[r2SCAN+rVV10] sphalerite-type Zn₀.₆₇Mg₀.₃₃O with La occupying 12.5% of the cation sublattice and compensating vacancies occupying 6.25% of it, stress-free, one quasi-random Zn23Mg16La6O48 cell: effective coordination number (ECN) of O = 3.4, average length of bonds to O = 1.983 angstrom
[r²SCAN] β-Ga₂O₃ (C2/m) with substitutional La_Ga at a concentration of 3.2×10²¹ cm⁻³ (8.33% of Ga sites), periodic array of neutral dopants, site beside 6 O, at the undoped r2SCAN lattice, no spin-orbit coupling (remark: not checked against measurements; the host is distorted throughout the cell): free-carrier-to-dopant ratio n_free/N_dop (carriers in host bands) = 0.00
[r2SCAN on r2SCAN+rVV10 geometries] GeSe (amorphous), reaction Ge-Ge + H2 → Ge-H + H-Ge of one molecule with one Ge-Ge bond, at one 2.72 Å bond picked as typical, with the attacked Ge bonded to 2 Se and 1 Ge, and the leaving Ge to 2 Se and 2 Ge at angles of 114°, 115° and 127° to the bond (remark: barely checked against measurements; a learned potential made the glass; probably about 0.2 eV too low, to judge by coupled cluster on molecules): ΔE‡ (relative to the separated gas molecule and glass) = 1.25 eV, transition-state energy above the molecule's lowest state beside the bond = 1.14 eV
[HSE06 on r2SCAN geometries] amorphous In-Ga oxide (In:Ga = 3:1), O atom (bonded to 2 In and 1 Ga; 2.37 Å from the defect) at interstitial H (charge -1; as H on metal; nearest metals Ga at 1.7 Å, In at 2.0 Å, Ga at 2.6 Å, In at 3.6 Å and Ga at 3.7 Å) (remark: such values missed their lab check; a learned potential made the glass; usually not the lowest form at this charge): ¹⁷O quadrupolar coupling constant C_Q = 6.02 MHz
[DD-PBE0 on HSE06 geometries] BN in F-43m, O on N's site next to a vacancy of N, charge +1, spin 1/2, about Cs symmetry, nucleus: N with 4 B at 1.54 to 1.56 Å, 2.54 Å from the atom with the most spin, mean of 2 alike (remark: this charge is never the stable one; the sign means little, as η is near 1): CQ(¹⁴N) = -0.23 MHz
[rev-vdW-DF2] MoSSe homobilayer with atomic sequence S-Mo-Se-Se-Mo-S from the bottom, on the sliding pathway from AbA BcB to AbA CaC, at +2% biaxial strain, sites lettered from the bottom, anions in capitals (remark: not checked against measurements; sensitive to the choice of valence shells): line energy of a shear domain wall in the Frenkel-Kontorova model = 0.871 eV/nm, line energy of a tensile domain wall in the Frenkel-Kontorova model = 1.404 eV/nm, tensile DW width (FK model) = 5.85 nm
[LDA on r2SCAN+rVV10 geometries] short-circuited metal-insulator-metal stack (metal: Pt(111), insulator: wurtzite Al₀.₆₇Sc₀.₃₃N(0001)), 8 cation planes thick, ordered alloy with zigzag chains of the rarer cation, fcc Pt strained to fit the film, single domain, with 1/3 O added for each outermost cation at its top interface, at the top electrode (remark: the same calculation in r2SCAN+rVV10 missed its lab check; an interface reacted; includes any change in the interface's bonding): change in electron Schottky barrier height on polarization reversal (P away from minus toward the electrode) = 0.55 eV
[HSE06] HfZrO₄ in Pc, Sr at the Hf position next to Y at the Hf position, an ordered alloy, in its lowest form at each charge (remark: not checked against measurements): ΔE_form at ε_vol = -1.5% (hydrostatic), q = -1, EF at VBM = 420 meV, ΔE_form at ε_vol = +1.5% (hydrostatic), q = -1, EF at VBM = -406 meV, formation energy at -2% (001) biaxial strain relative to the unstrained crystal, charge state -1, Fermi level at the valence band maximum = 608 meV, formation energy at +2% (001) biaxial strain relative to the unstrained crystal, charge state -1, Fermi level at the valence band maximum = -589 meV, formation energy change ΔE_form at the VBM for defect charge -1 (uniaxial stress ∥ [100], -1% strain) = 102 meV, formation energy change ΔE_form at the VBM for defect charge -1 (uniaxial stress ∥ [100], +1% strain) = -103 meV
[LDA on PBEsol geometries] amorphous Ru₅₀Mo₅₀ (a-Ru₅₀Mo₅₀), melt-quenched (remark: a learned potential made the glass): density of states at the Fermi level = 0.91 states/(eV atom)
[RPBE//rev-vdW-DF2] SiHF(ads) → SiF(ads) + H(ads) on the Ir(100) surface (remark: not checked against measurements): reaction energy at infinite separation of the adsorbed species = -1.58 eV
[HSE06 ΔSCF on r2SCAN+rVV10 geometries] hydroxylated wz-ZnO(0001) (5.6 μ-OH nm⁻²), surface Zn atom (bonded to 4 O; 1.3 Å below the adsorbate-free surface's top heavy atom; Zn-O 1.97 to 2.08 Å; one of 2 alike) beside reacted SiH4 (split into SiH3 (on O) and H (on Zn)), coverage 0.92 per nm² (remark: its lab check passed, but had no case like this; the slab has an unscreened polarization field; the slab's own field lowers the top's lines by roughly 0.2 eV against the substrate's; its calibration, in a metal, may not carry over; other products may be lower): Zn 2p3/2 core-level binding energy (CLBE, from the surface's pre-adsorption vacuum level, aligned to one measured peak) = 1024.71 eV
[r2SCAN+rVV10 on rescaled r2SCAN geometries] ZrC in Fm3̄m, O interstitial defect, most stable site, O takes a site of C and pushes that atom out, O next to 6 Zr and 1 C, host C displaced off the lattice sites, O taken from H2O with release of H2 (remark: not checked against measurements): solution energy without ZPE correction = 1.12 eV, zero-point-corrected dissolution energy (zero-point term from r²SCAN) = 0.88 eV
[HSE06 ΔSCF on r2SCAN geometries] amorphous In-Zn-O with In:Zn = 1:3, In atom (neighbours O at 2.13, 2.15, 2.17, 2.19, 2.20 and 2.27 Å; nearest metal Zn at 3.03 Å), defect-free, quenched sample 6 (remark: not checked against measurements; a learned potential made the glass): In 3d core-level shift (CLS) from the mean In binding energy in the pristine film = -0.28 eV
[transition-state theory on r2SCAN+rVV10 with rev-vdW-DF2's prefactor] single V adatom on the adsorbate-free Ti-terminated TiN(111) face (remark: this method missed its lab check on barriers; the program warned about an electronic state; the slab's magnetism may be an artefact): hop frequency per pathway in the easiest direction at 25 °C = 1.5e+10 s⁻¹, hop frequency per pathway in the easiest direction at 100 °C = 4e+10 s⁻¹
[DLPNO-CCSD(T)/CBS//B3LYP-D4 plus ωB97M-V/SMD solvation] aqueous-phase attack of the OH⁻ ion that cleaves the Si–N bond of SiF₃-NHSiH₃ (a cluster representing silicon nitride), 1 further explicit water, etchant at 1 mol/L, associative path (remark: this method missed its lab check; with so few waters the barrier may be far off; ωB97M-V's Si-N barriers are far below those from measured etch rates): Gibbs free energy barrier at 25 °C (largest rise from the reactants or any preceding minimum) = 76.0 kJ mol⁻¹, common logarithm of the transition-state theory (TST) rate per bond per second in 1 molar etchant at 25 °C = -0.5
[r2SCAN+rVV10] Si(100) 2×1 with both atoms of every dimer bearing one H, etch step F2(g) → 2 F (together on a further Si), with the surface's Si-Si and Si-H parted, and Si-H formed (the first reaction of F2 near the Si-Si dimer bond of (*Si)2(*SiH)SiF), 1.18 nm² cell (remark: not checked against measurements; other bonds change too): reaction energy from the separated reactants to the product = -7.51 eV
[r²SCAN] tetragonal (P42/nmc) HfO₂ co-doped with 6.25 at.% Sr and 12.5 at.% Ta (cation basis), stress-free, one quasi-random Hf26Ta4Sr2O64 cell (remark: the same calculation in r2SCAN+rVV10 missed its lab check; the tetragonal cell is distorted, and is tetragonal only on average): orientationally averaged static dielectric constant, clamped cell = 29.0, smallest principal component of the clamped static dielectric tensor = 25.2, middle principal static relative permittivity at fixed strain = 29.7, largest principal static relative permittivity ε^S = 32.0
[DD-PBE0 on HSE06 geometries] zinc-blende SiC, Cr at the Si position, 3C polytype, charge +1, spin 1/2, about D2d symmetry, nucleus: Cr with 4 C at 1.89 to 1.90 Å, part of the defect and with the most spin (remark: not checked against measurements): chromium-53 nuclear quadrupole coupling constant (NQCC) = -26.3 MHz
[r2SCAN ΔSCF on HSE06 geometries] Si₄O₅N₂/Si(001), Si atom (bonded to 1 N at 1.80 Å and 3 Si at 2.29 to 2.45 Å; 1.0 Å from the defect's centre; 1.3 Å into the amorphous Si4O5N2 from the interface) at an N vacancy (charge -1; 1.6 Å into the amorphous Si4O5N2 from the interface) in a stack (remark: atoms' shifts narrowly missed their lab check; one small model of the interface; the frozen core made Si's shifts 12% too large in test molecules; not converged with the cell's size): defect-induced shift in the Si 2p binding energy of the same atom = -2.16 eV
[r2SCAN+rVV10] a shorted capacitor of wurtzite Al0.67Sc0.33N (0001) between Mo(110) electrodes, 8 cation planes thick, ordered alloy with zigzag chains of the rarer cation, at +2% biaxial strain, bcc Mo strained to fit the film, abrupt single-domain model, at the interface that the polarization points away from (remark: not checked against measurements; the electrode is strained by up to 5.7%): interlayer spacing between the last cation layer of the film and the first electrode layer = 2.50 angstrom, electrode rumpling (first atomic layer) = 0.28 angstrom, QTAIM charge per unit area on the closer half of the electrode = 2.87 e/nm², average net Bader charge of the outermost N in the film = -2.01 e, greatest out-of-plane protrusion of the film's N atoms past its interfacial cation layer = 0.84 angstrom
[r²SCAN] non-crystalline In–Ga–Zn oxide with [In]:[Ga]:[Zn] = 2:3:1, O atom (bonded to 1 In and 2 Ga at 1.86 to 2.17 Å), defect-free, quenched sample 6 (remark: such values missed their lab check; a learned potential made the glass; the sign means little, as η is near 1): ¹⁷O quadrupolar coupling constant C_Q = 5.70 MHz, quadrupolar asymmetry = 0.90
[rev-vdW-DF2] Si₂H₆(a) → SiH₃SiH₂(a) + H(a) on Si-terminated Mo₃Si(110) predosed to a coverage of 17.7 F atoms/nm², 1.35 nm² cell (remark: this method missed its lab check on clean surfaces' barriers; the surface itself rearranges; the layer rearranges into a higher form than its reference, and a lower one may exist): saddle-point energy with respect to the gaseous reactant = 2.32 eV
[PBEsol ΔSCF on r2SCAN+rVV10 geometries] hydroxylated (1̄11) surface of monoclinic ZrO₂ with 4.5 bridging OH groups per nm², surface Zr atom (bonded to 6 O; 1.3 Å below the adsorbate-free surface's top heavy atom) beside the adsorbed product of the step O-H* + GaMe3 → O-GaMe2* + CH4, coverage 0.75 per nm² (remark: its lab check passed, but had no case like this; the product may have lower forms; less sure for a transition metal in a compound): Zr 3d5/2 core-level shift with respect to the substrate line = 0.35 eV
[transition-state theory on r2SCAN+rVV10] unpassivated clean AlN(101̄0) surface, reaction N2H4(g) → NH2* + NH2* (dissociative adsorption; NH2 goes to the Al atom and NH2 to the N atom) at two bonded surface atoms (bare Al and bare N), 1.23 nm² cell (remark: this method missed its lab check on barriers; a lower path may exist; a spin crossing wasn't calculated; one fragment hasn't reached its own site): log10 of the rate constant in s⁻¹ from the adsorbed state at 1100 °C = 10.7, log10 of the rate constant in s⁻¹ from the adsorbed state at 1350 °C = 11.5, log10 of the rate constant in s⁻¹ from the adsorbed state at 1600 °C = 12.0
[a mean-field microkinetic model on rev-vdW-DF2 (worse than guessing on published processes)] thermal ALD of nickel on Ni(111) from (η5-cyclopentadienyl)nitrosylnickel, then N₂O, doses: 10 Pa for 2 s then 100 Pa for 10 s, with 5 s purges (remark: this model missed its lab check; may miss an oxide, with no Hubbard U; the model has no sink for the precursor's carbon, so any that stays limits growth; the precursor may go on decomposing, so the real window may end far lower; the film may be impure): ALD window start temperature (temperature scan 50 to 400 °C) = 375 °C
[DD-RSH-CAM] In3AlAs4 in P-43m, Re on Al's site, an ordered alloy: zero-phonon transition energy for electron capture by the q = +1 defect = 0.60 eV, E_rel (e⁻ capture at q = +1) = 0.08 eV, luminescence peak if a centre of charge +1 captures an electron radiatively = 0.51 eV, FWHM at room temperature of the luminescence from electron capture by a centre of charge +1 = 0.16 eV
[LAK on r2SCAN+rVV10 geometries] 2H-MoSe2 (P63/mmc) with Ru on 4.17% of the Mo sites (6.7×10²⁰ cm⁻³), bulk layered crystal, periodic array of neutral dopants, at the undoped r2SCAN+rVV10 lattice, site symmetry mm2, no spin-orbit coupling (remark: not checked against measurements): calculated energy gap of the pure host crystal = 1.063 eV
[HSE06] an In vacancy near the interface of Al2O3 on In-terminated InP(001), 1.2 Å into the InP from interface 1, the upper cation-terminated (001) face of InP against Al2O3, at a site bonded to 2 O + 2 P (remark: one site in one model; includes a wider rearrangement of the stack; not converged with the cell's size; this method missed its lab check): thermodynamic charge-state transition energy (+1/-1) from the valence band top of InP = 1.17 eV, E_CBM(InP) − ε(+1/-1) = 0.15 eV, ε(+1/-1) − E_VBM, a-Al₂O₃ = 2.90 eV, Ec − E(+1/-1), amorphous Al₂O₃ = 2.54 eV
[HSE06-D3(BJ)//r2SCAN+rVV10] OH-terminated anatase TiO₂(001) with 4.7 terminal OH groups per nm², reaction O-H* + Ti(OEt)4 → O-Ti(OEt)3* + EtOH (first ligand exchange), 1.28 nm² cell (remark: not checked against measurements): pre-reaction adsorption energy, negative when bound = -2.28 eV, E(separated products, best site found) − E(separated reactants) = -1.65 eV
[BEEF-vdW on rev-vdW-DF2 geometries] unfunctionalized RuAl(110), ordered monolayer of the thiol C11H22S (R-SH → RS* + ½ H2, R = undec-10-enyl) (remark: not checked against measurements; r2SCAN+rVV10's magnetism here may be an artefact; a small difference, which magnifies errors): differential reaction energy per molecule from 3.19 to 3.99 molecules/nm² (negative = favorable) = -3.0 eV, differential reaction energy per molecule from 3.99 to 5.32 molecules/nm² (negative = favorable) = -1.3 eV
[LDA] B3 (zinc blende) AlN substitutionally doped with 2.08 cation% Ca and 2.08 anion% O, stress-free, one quasi-random Al47CaN47O cell (remark: not checked against measurements): cell parameter a = 4.357 angstrom
[HSE06-D3(BJ)] Q³ α-cristobalite SiO₂(101) surface (4.9 SiOH nm⁻²), band of the O-H stretch of weakly hydrogen-bonded OH bonded to Si (one mode per cell) at the reacting site before the step O-HfCl3* + H2 → O-HfHCl2* + HCl (earlier: HfCl4 binds at O-H and loses Cl as HCl), 1.6 nm² cell (remark: such values missed their lab check in r2SCAN+rVV10): harmonic frequency ω = 3846 cm^-1